DFT results

Calculations on a FrScSe2(11-20) slab in #194 (4.0 Å film) with GGA-PBEsol yield a γ_surf of 0.23 J m⁻².

With r²SCAN, we obtain for a neutral V_F center (site 1 of 3) in a sheet of MgSb2F8 (33-atom cell) (remark: doubtful) an ionization potential of 4.49 eV.